Calculated properties

At the DFT (r2SCAN) level, Rb4SSe (space group P4/mmm) (+1% biaxial strain in the (001) plane, other dimensions held) shows a mean distance to the nearest neighbour of 3.427 Å, a shortest distance from Rb to its first shell of neighbours of 3.417 Å and a longest distance from Rb to its first shell of neighbours of 4.068 Å.